Simulation summary

O3 adsorbed on Rh(211) precovered with hexafluoroacetylacetonate at 1.7 per nm², 1.78 nm² cell, hfac: hexafluoroacetylacetonate by RPBE//rev-vdW-DF2 (remark: the same calculation in rev-vdW-DF2 missed its lab check on clean surfaces; it may split as it lands; an adsorbed state may be short-lived; the layer has a lower arrangement that the search missed; the search may have missed a lower arrangement of the layer; the clean surface's cell may differ in width) -> E_ads − E_ads(clean surface), positive if weaker 0.06 eV
SiH3CH3 adsorbed on Si-terminated IrSi(011) (axes b < a < c) precovered with 8.9 CH3 per nm², 1.57 nm² cell by r2SCAN+rVV10//rev-vdW-DF2 (remark: the same calculation in rev-vdW-DF2 missed its lab check on clean surfaces; the layer rearranges into a lower form than its reference; it may split as it lands) -> E_ads − E_ads(clean surface), positive if weaker 0.22 eV
CH3O adsorbed on Ru(10-15) precovered with 1.8 acac per nm², 1.69 nm² cell, acac: acetylacetonate by rev-vdW-DF2 (remark: this method missed its lab check on clean surfaces; the clean surface's cell may differ in width) -> E_ads − E_ads(clean surface), positive if weaker -0.25 eV
CoH(PF3)3 adsorbed on (100)-oriented CoSi with Co/Si termination after predeposition of 15.4 Si atoms/nm², surface cell area 1.56 nm² by RPBE//rev-vdW-DF2 (remark: the same calculation in rev-vdW-DF2 missed its lab check on clean surfaces; the layer is metastable; the clean surface was searched harder than the layer) -> E_ads − E_ads(clean surface), positive if weaker 0.37 eV
atomic Cl adsorbed on Si-terminated C54-TiSi2(111) precovered with 1.7 C6H6 per nm², surface cell area 1.82 nm² by r2SCAN+rVV10//rev-vdW-DF2 (remark: the same calculation in rev-vdW-DF2 missed its lab check on clean surfaces; the clean surface's cell may differ in width) -> E_ads − E_ads(clean surface), positive if weaker -0.06 eV
CH3O on C6H6-precovered Mo(110) (1.7 C6H6/nm²), surface cell area 1.75 nm² by optB88-vdW//rev-vdW-DF2 (remark: the same calculation in rev-vdW-DF2 missed its lab check on clean surfaces; the clean surface's cell may differ in width) -> E_ads − E_ads(clean surface), positive if weaker 0.12 eV
SiHCl3 adsorbed on a silicon-terminated Mo3Si(110) slab precovered with 8.9 carbon atoms per nm², surface cell area 1.35 nm² by rev-vdW-DF2 (remark: this method missed its lab check on clean surfaces; the surface itself rearranges; may include a further rebuilding of the surface; it binds differently on the clean surface) -> E_ads − E_ads(clean surface), positive if weaker 0.00 eV
Al(CH3)2 on γ-TiAl(110), Al-terminated, precovered with Cl (8.8 nm⁻²), surface cell area 1.37 nm² by rev-vdW-DF2 (remark: this method missed its lab check on clean surfaces; the surface itself rearranges; the layer rearranges into a lower form than its reference; an adsorbed state may be short-lived; the search may have missed a lower arrangement of the layer; may include a further rebuilding of the surface; the layer is metastable; it binds differently on the clean surface) -> E_ads − E_ads(clean surface), positive if weaker 0.05 eV
IrCl(CO)3 on Zn-precovered Ir(111) (15.5 Zn/nm²), surface cell area 1.03 nm² by r2SCAN+rVV10//rev-vdW-DF2 (remark: the same calculation in rev-vdW-DF2 missed its lab check on clean surfaces; it may split as it lands; it binds differently on the clean surface) -> E_ads − E_ads(clean surface), positive if weaker 2.13 eV
atomic H adsorbed on Al-terminated θ-CuAl2(001) precovered with 10.9 H per nm², surface cell area 1.83 nm² by optB88-vdW//rev-vdW-DF2 (remark: the same calculation in rev-vdW-DF2 missed its lab check on clean surfaces; the clean surface's cell may differ in width) -> E_ads − E_ads(clean surface), positive if weaker 0.18 eV
MoBr4 adsorbate on a tetragonal MoSi2(112) slab with Si termination and a pre-existing Br adlayer of 6.5 atoms nm⁻², surface cell area 1.24 nm² by optB88-vdW//rev-vdW-DF2 (remark: the same calculation in rev-vdW-DF2 missed its lab check on clean surfaces; the surface itself rearranges; it may split as it lands; the layer has a lower arrangement that the search missed; it binds differently on the clean surface) -> E_ads − E_ads(clean surface), positive if weaker 2.30 eV
RuCl2(CO)3/RuAl(100) (Al-terminated, Al precoverage 14.9 nm⁻²), surface cell area 1.61 nm² by rev-vdW-DF2 (remark: this method missed its lab check on clean surfaces; the surface itself rearranges; it may split as it lands; an adsorbed state may be short-lived; the layer is metastable; the clean surface's cell may differ in width) -> E_ads − E_ads(clean surface), positive if weaker 0.28 eV